Computed values

We ran PBEsol on Ga on the Ge site in V6AlGe in Pm-3 (sublattice concentration 1/4) and found that its density of states within about 0.4 eV of the Fermi level is 1.393 states/eV per atom, its net spin moment of the cell is 0.021 μB and its largest spin moment on one atom is 0.001 μB.

We ran r²SCAN on Ba2Cu2CoO2SeS in Cmmm (remark: doubtful: the cell isn't fully relaxed) and found that its density of states within about 0.4 eV of the Fermi level is 0.123 states/eV per atom, its spin polarisation near the Fermi level is -64.24 %, its largest spin moment on one atom is 2.486 μB and its energy of mixing from Ba2Cu2CoO2S2 and Ba2Cu2CoO2Se2 in the I4/mmm structure is -9.876 meV/atom.